We ran DFT-r2SCAN on a (112̄0) slab of C1 N1 Ta1 W1 (P6̄m2, #187) (film 5.8 angstroms in thickness) and found that its work function is 4.60 eV.
When a 2D sheet of Ag1 O3 Se1 is calculated with DFT-PBEsol, the work function is 5.83 eV.
When a (110) slab of Cu1 Ti2 W1 (P4/mmm, #123) (film 8.9 angstroms in thickness) is calculated with DFT-PBEsol, the work function is 4.56 eV.
We ran DFT-r2SCAN on a (101̄0) slab of B1 P2 Ti6 (P6̄2m, #189) (film 11.3 angstroms in thickness) and found that its work function is 3.84 eV.